| crystal | symmetry | functional | total magnetic moment per atom [μ_B/atom] |
|---|---|---|---|
| potassium tricyanomethanide | R-3c, rhombohedral | r2SCAN | 0.00 |
| Pt4SnSe6 | P3m1 | HSE06 | 0.00 |
| Ti2O3F | P4/mmm, tetragonal | r2SCAN | 0.00 |
| SrCd2Ge2 | I4/mmm | r2SCAN | 0.00 |
| Zn3PIBr2 | Pm, monoclinic | r2SCAN+rVV10 | 0.00 |
| Ca-Cu-Zn compound Ca2CuZn | P63/mmc, hexagonal | r2SCAN+rVV10 | 0.00 |
| Ba-In-Bi compound Ba5In5Bi | P-6m2, hexagonal | r2SCAN | 0.00 |
| thorium rhodium boride (ThRh3B) | Pm-3m, cubic | r2SCAN | 0.00 |